DFT results

With r2SCAN meta-GGA, we obtain for La6O8(O2) (No. 12) a ρ of 6.42 g/cm^3 and a cohesive energy per atom of 6.73 eV atom⁻¹.
With r2SCAN meta-GGA, we obtain for K3BaCl5 (No. 25) a ρ of 2.55 g/cm^3 and a cohesive energy per atom of 3.67 eV atom⁻¹.
Calculations on MgHfMn2 (No. 1) with r2SCAN meta-GGA yield a ρ of 7.33 g/cm^3, an E_compound − E_competing phases of 42 meV per atom, a cohesive energy per atom of 3.73 eV atom⁻¹ and a DOS at the Fermi level of 0.59 per eV per atom.
With r2SCAN meta-GGA, we obtain for Ca3Hf2Ge (No. 59) a ρ of 5.00 g/cm^3, an E_compound − E_competing phases of 67 meV per atom, a cohesive energy per atom of 4.10 eV atom⁻¹ and a DOS at the Fermi level of 0.65 per eV per atom.
Calculations on SrGa2BiAs (R-3m) with r²SCAN+rVV10 yield a ρ of 6.14 g/cm^3, a cohesive energy per atom of 3.28 eV atom⁻¹ and a DOS at the Fermi level of 0.018 per eV per atom.
Calculations on Nb3C3Sb (No. 139) with r2SCAN meta-GGA yield a ρ of 7.34 g/cm^3, an E_compound − E_competing phases of 47 meV per atom, a cohesive energy per atom of 6.89 eV atom⁻¹ and a DOS at the Fermi level of 0.33 per eV per atom.
Calculations on GaSiO2 (No. 14) with r2SCAN meta-GGA yield a ρ of 3.47 g/cm^3, an E_compound − E_competing phases of 275 meV per atom and a cohesive energy per atom of 5.29 eV atom⁻¹.
Calculations on SnBi (No. 225) with r²SCAN+rVV10 yield a ρ of 8.81 g/cm^3, a cohesive energy per atom of 2.94 eV atom⁻¹ and a DOS at the Fermi level of 0.447 per eV per atom.
Calculations on AuInHfO5 (No. 12) with r2SCAN meta-GGA yield a ρ of 7.52 g/cm^3, an E_compound − E_competing phases of 144 meV per atom and a cohesive energy per atom of 5.22 eV atom⁻¹.
With r²SCAN+rVV10, we obtain for CuNi4Se5 (No. 51) a ρ of 6.96 g/cm^3, an E_compound − E_competing phases of 21 meV per atom, a cohesive energy per atom of 4.04 eV atom⁻¹ and a DOS at the Fermi level of 0.32 per eV per atom.
With r2SCAN meta-GGA, we obtain for BaSrZrO4 (Cmme) a ρ of 5.56 g/cm^3, an E_compound − E_competing phases of 30 meV per atom and a cohesive energy per atom of 6.37 eV atom⁻¹.
With r2SCAN meta-GGA, we obtain for Cu6ZnSn (P-1) a ρ of 8.13 g/cm^3, an E_compound − E_competing phases of 21 meV per atom, a cohesive energy per atom of 3.53 eV atom⁻¹ and a DOS at the Fermi level of 0.27 per eV per atom.
With r²SCAN+U+rVV10, we obtain for CoSnWO6 (P-31c) a ρ of 7.63 g/cm^3 and an E_compound − E_competing phases of 82 meV per atom.
Calculations on ordered Nb3Mn3ZnGe0.5Si1.5 (No. 174) with r2SCAN meta-GGA yield a ρ of 7.19 g/cm^3, an E_compound − E_competing phases of 51 meV per atom, a cohesive energy per atom of 4.77 eV atom⁻¹ and a DOS at the Fermi level of 0.37 per eV per atom.
With r²SCAN+U, we obtain for SrCu2Ni2F12 (No. 201) a ρ of 4.25 g/cm^3 and an E_compound − E_competing phases of 6 meV per atom.
Calculations on Fe2Au5As3 (No. 4) with r²SCAN+rVV10 yield a ρ of 13.17 g/cm^3, an E_compound − E_competing phases of 109 meV per atom, a cohesive energy per atom of 3.78 eV atom⁻¹ and a DOS at the Fermi level of 0.32 per eV per atom.
Calculations on LuRu2Sb (No. 225) with r2SCAN meta-GGA yield a ρ of 12.26 g/cm^3, a cohesive energy per atom of 5.40 eV atom⁻¹ and a DOS at the Fermi level of 0.051 per eV per atom.
With r²SCAN+U, we obtain for Ni6FeO7 (No. 194) a ρ of 6.66 g/cm^3 and an E_compound − E_competing phases of 41 meV per atom.
With r²SCAN+rVV10, we obtain for Au2O3Se3S (No. 14) a ρ of 6.66 g/cm^3, an E_compound − E_competing phases of 46 meV per atom and a cohesive energy per atom of 3.55 eV atom⁻¹.
Calculations on Mn2PtN (No. 119) with r2SCAN meta-GGA yield a ρ of 10.48 g/cm^3, a cohesive energy per atom of 4.75 eV atom⁻¹ and a DOS at the Fermi level of 0.531 per eV per atom.
With r2SCAN meta-GGA, we obtain for BaFeSbSe4 (P21/c) a ρ of 5.16 g/cm^3 and a cohesive energy per atom of 3.70 eV atom⁻¹.
Calculations on Sr2NiGa5Si (No. 38) with r2SCAN meta-GGA yield a ρ of 5.61 g/cm^3, an E_compound − E_competing phases of 58 meV per atom, a cohesive energy per atom of 3.49 eV atom⁻¹ and a DOS at the Fermi level of 0.34 per eV per atom.
With r2SCAN meta-GGA, we obtain for YRh(BO3)2 (No. 15) a ρ of 5.33 g/cm^3, an E_compound − E_competing phases of 47 meV per atom and a cohesive energy per atom of 6.42 eV atom⁻¹.
With r2SCAN meta-GGA, we obtain for AgPdNbO4 (C2) a ρ of 6.80 g/cm^3, an E_compound − E_competing phases of 74 meV per atom and a cohesive energy per atom of 5.13 eV atom⁻¹.